According to harmonic transition-state theory on r2SCAN+rVV10//rev-vdW-DF2, Ru(acac)2(CO)2* → Ru(CH3C(O)CHC(CH2)O)(acac)(CO)2* + H* on Ru(0001) with 5.0 CH3 nm⁻² preadsorbed (1.59 nm² cell, acac: acetylacetonate) (remark: the same calculation in rev-vdW-DF2 missed its lab check on clean surfaces' barriers; may be too fast, as any rise to the separated fragments isn't counted) has a log10 of the forward rate constant in s⁻¹ at 200 °C of 13.0, a log10 of the forward rate constant in s⁻¹ at 300 °C of 13.1 and a log10 of the forward rate constant in s⁻¹ at 400 °C of 13.1.
At the harmonic transition-state theory on r2SCAN+rVV10//rev-vdW-DF2 level, the decomposition of CH3CH2OH* into CH3CH2O* and H* over Ir(111) with MeCp preadsorbed at 1.9 × 10¹⁴ cm⁻² (cell cross-section 1.61 nm^2) (remark: the same calculation in rev-vdW-DF2 missed its lab check on clean surfaces' barriers) shows a log10 of the forward rate constant in s⁻¹ at 200 °C of 7.0, a log10 of the forward rate constant in s⁻¹ at 300 °C of 7.9, a log10 of the forward rate constant in s⁻¹ at 400 °C of 8.6 and a log10(k_rev/s⁻¹) at 300 °C, per site at unit coverages of 7.9.
At the harmonic transition-state theory on RPBE//rev-vdW-DF2 level, the reaction Rh(C2H4)(Cp)* → Rh(C2H4)* + (Cp)* on Rh(100) (remark: a bond is so stretched that an adsorbate may be little more than its pieces; a pose with a barely broken bond is lower; the barrier may be far too high, as the path may not begin at the reactant's lowest pose) shows a log10 of the forward rate constant in s⁻¹ at 200 °C of 8.0, a log10 of the forward rate constant in s⁻¹ at 300 °C of 9.0 and a log10 of the forward rate constant in s⁻¹ at 400 °C of 9.7.
According to harmonic transition-state theory on optB88-vdW//rev-vdW-DF2, the reaction Mo(CH2CHCH2)Cp(CO)2* → MoCp(CO)2* + CH2CHCH2* on Mo(110) precovered with 4.6 O per nm² (cell cross-section 1.75 nm^2) (remark: the same calculation in rev-vdW-DF2 missed its lab check on clean surfaces' barriers; may be too fast, as any rise to the separated fragments isn't counted) has a log10 of the forward rate constant in s⁻¹ at 200 °C of 8.2, a log10 of the forward rate constant in s⁻¹ at 300 °C of 9.0 and a log10 of the forward rate constant in s⁻¹ at 400 °C of 9.5.